First-principles data

According to DFT (r2SCAN), monoclinic LaNb7O12(010) surface (space group P2_1/c, No. 14) has a surface energy of 1.35 J/m2.
At the DFT (r2SCAN) level, trigonal Fe4CoAl(0001) surface (space group P3m1, No. 156) shows a surface energy of 2.46 J/m2.
According to the RPA on the bulk modulus (on r2SCAN's orbitals), tetragonal trinickel phosphide has a bulk modulus by the RPA of 203 GPa. In experiments on it, the bulk modulus is 195 GPa (schreibersite, 298 K, isothermal, 3rd-order Birch-Murnaghan fit, powder and single-crystal data combined, synchrotron XRD compression).
According to DFT (r2SCAN), orthorhombic nickel trialuminide (NiAl3) (space group Pnma, No. 62) has a formation energy of -0.41 eV/atom. Measurements on NiAl3 (Pnma) find a formation enthalpy of -36 kcal/mol (orthorhombic, 298 K).
At the DFT (r2SCAN) level, WC-type chromium monocarbide shows a net magnetic moment of 0.00 μB/atom.
According to r2SCAN+U, V2Mo2O11 (space group R-3m) has a formation energy of -1.98 eV/atom.
According to DFT (r2SCAN), Na2Mg(SO4)2 (space group P-3) has a density of 2.56 g/cm³, an energy above competing phases of 15 meV/atom and a cohesive energy of 4.53 eV/atom.
At the DFT (r2SCAN) level, CaZr2Ir2 (space group I4/mmm) shows a computed band gap of 0.00 eV.
According to DFT (r2SCAN), LaLuO3 (space group Pnma) has a density of 8.21 g/cm³, an energy above competing phases of -12 meV/atom and a cohesive energy of 7.14 eV/atom.
According to hybrid DFT (HSE06), rock-salt strontium selenide has a computed band gap of 3.10 eV. In experiments on SrSe (Fm-3m), the band gap is 3.81 eV (NaCl type, single crystal, 2 K, indirect, X conduction band to Gamma valence band).
At the DFT (r2SCAN) level, orthorhombic TaReSi (space group Ima2, No. 46) shows a net magnetic moment of 0.00 μB/atom.
At the DD-RSH-CAM, as a correction to r2SCAN level, the (110) surface of BeTe (space group F-43m) shows an ionisation energy by DD-RSH-CAM of 5.79 eV and an electron affinity by DD-RSH-CAM of 2.85 eV.
At the DFT (r2SCAN) level, the (11-2) surface of FeCo4Ga (space group C2/m) shows a surface energy of 2.15 J/m2.
According to DFT-PBEsol, orthorhombic PrCo2In (space group Pmma, No. 51) has a volume of 18.4 Å³/atom.
According to hybrid DFT (HSE06), tetragonal In2SnTe (space group I-42d, No. 122) has a formation energy of -0.21 eV/atom.
At the r2SCAN+rVV10 level, the (110) surface of Si2BP (space group I-42d) shows a surface energy of 2.07 J/m2.
At the DD-r2SCANH with spin-orbit coupling level, dolomite-type SrSn(BO3)2 shows a computed band gap of 7.73 eV.
According to DFT (r2SCAN), monoclinic Cr2Rh5(100) surface (space group C2/c, No. 15) has a surface energy of 2.58 J/m2.
According to r2SCAN+U, cubic spinel cobalt ferrite has a density of 5.16 g/cm³ and an energy above competing phases of 11 meV/atom. In the lab, it shows a density of 5.3 g/cm³ (spinel).
At the DFT (r2SCAN) level, hexagonal Hf5CuBi3(0001) surface (space group P6_3/mcm, No. 193) shows a work function of 3.49 eV.
At the DFT (r2SCAN) level, ZnBeSe2 (space group I-42d) shows a volume of 19.8 Å³/atom.
According to HSE06, with r2SCAN's spin-orbit correction, tetragonal LiSr2GaAs2F2 (space group P-4m2, No. 115) has a computed band gap in the cell of 1.54 eV.
At the AFQMC on cohesion (against r2SCAN) level, tetragonal HgBeTe2 (space group I-42d, No. 122) shows a correction by AFQMC to the cohesive energy of 0.03 eV per atom.
According to DFT (r2SCAN), orthorhombic Hf3CuO (space group Cmcm, No. 63) has a bulk modulus of 170 GPa.